Simulation summary

Calculations on the Ni2ZrSi2 (001) surface in I4/mmm, #139 with the study of adsorption in HSE06 (starting from r2SCAN's structures) yield a CH3 adsorption energy (HSE06) of -0.40 eV.